First-principles data

Na3MoO4Cl (space group P4/nmm) by DFT-r2SCAN → vib. free energy (50 K) 55 meV atom⁻¹, vib. free energy (100 K) 52 meV atom⁻¹, vib. free energy (200 K) 38 meV atom⁻¹, vib. free energy (298 K) 15 meV atom⁻¹, vib. free energy (600 K) -94 meV atom⁻¹, vib. free energy (1000 K) -294 meV atom⁻¹
SrGe2F6 (space group C2/c) by DFT-r2SCAN → vib. free energy (50 K) 41 meV atom⁻¹, vib. free energy (100 K) 36 meV atom⁻¹, vib. free energy (200 K) 17 meV atom⁻¹, vib. free energy (298 K) -11 meV atom⁻¹, vib. free energy (600 K) -140 meV atom⁻¹, vib. free energy (1000 K) -368 meV atom⁻¹